DFT results

Task: estimate the r2SCAN ΔSCF on r2SCAN+rVV10 geometries result for a surface Al atom (bonded to 5 O, and to N of the adsorbate; 1.9 Å below the adsorbate-free surface's top heavy atom) beside intact adsorbed BuNH2 on amorphous Al2O3 with 7.2 OH groups/nm² (coverage 0.90 × 10¹⁴ cm⁻²) (remark: one small patch, and a learned potential made the glass; the surface is metastable, as it has a lower form).
Answer: core-level Al 2p3/2 binding-energy shift (relative to the substrate's own line) 0.58 eV, initial-state part of the Al 2p3/2 shift (relative to the substrate's own line) 0.49 eV and final-state (screening) part of the Al 2p3/2 shift (relative to the substrate's own line) 0.09 eV

Task: estimate the RPBE ΔSCF on r2SCAN+rVV10 geometries result for a surface Al atom (bonded to 6 Ru and 3 Al, and to O of the adsorbate; 0.1 Å above the adsorbate-free surface's top heavy atom) beside intact adsorbed EtCOOH on RuAl(110) (clean surface) (coverage 1.00 × 10¹⁴ cm⁻²) (remark: its lab check passed, but had no case like this).
Answer: core-level Al 2p3/2 binding-energy shift (relative to the substrate's own line) 0.65 eV

Q: What does PBEsol ΔSCF on r2SCAN+rVV10 geometries give for a surface Al atom (bonded to 3 N, and to Cl of the adsorbate; 0.1 Å above the adsorbate-free surface's top heavy atom) beside the adsorbed product of the step MoO2Cl2 → MoO2Cl* + Cl* on AlN(10-10) (clean surface) (coverage 1.08 × 10¹⁴ cm⁻²) (remark: its lab check passed, but had no case like this; the product may have lower forms)?
A: The core-level Al 2p3/2 binding-energy shift (relative to the substrate's own line) is 0.91 eV.

Q: What does PBEsol ΔSCF on r2SCAN+rVV10 geometries give for a surface Al atom (bonded to 6 Ni and 3 Al, and to F of the adsorbate; 0.1 Å above the adsorbate-free surface's top heavy atom) beside reacted ClF3 (split into Cl (on Al and Ni) and 3 × F (on Al)) on bare NiAl(110) (coverage 1.08 per nm²) (remark: its lab check passed, but had no case like this; other products may be lower)?
A: The core-level Al 2p3/2 binding-energy shift (relative to the substrate's own line) is 0.46 eV.